Calculations on Ru2Ga2Ge (space group P-3m1) with MACE-MPA-0 (machine-learned potential) yield a bulk modulus B0 of 135 GPa.

With HSE, we obtain for fluorite-type AuIn₂ (ε_[111] = +0.8%, uniaxial) a N(E) within ~0.2 eV of EF of 0.306 states/eV per atom, a ⟨vF⟩ of 13.75 10⁵ m/s, an E_strain of 0.169 meV atom⁻¹ and a uniaxial normal stress (compression negative) of 0.155 GPa.